First-principles data

MnCaTe2 (space group P4/nmm, no. 129) | r2SCAN | largest atomic moment 4.23 μB | magnetisation 0.00 T | lead of parallel spins over the best other order -339.8 meV per magnetic atom
Ga2BaGeTe5 (space group P-1, no. 2) | r2SCAN | density 5.26 g/cm³ | cohesive energy 3.26 eV/atom
SnInNb (space group Fddd, no. 70) | r2SCAN | net moment 0.00 μB/atom
CdNaOF (space group P4/mmm, no. 123) | r2SCAN+rVV10 | density 5.65 g/cm³ | energy above competing phases 32 meV/atom | cohesive energy 3.67 eV/atom
MnPd4Ag (space group P4/mmm), (111) surface | r2SCAN | surface energy 1.59 J/m2
Ti6Ge5 (space group Ibam) | r2SCAN | bulk modulus 139 GPa
Cs4CdSbAs (space group R3m), (10-11) surface | r2SCAN | surface energy 0.15 J/m2
TiWB2 (space group Pmc21) | PBEsol | bulk modulus 297 GPa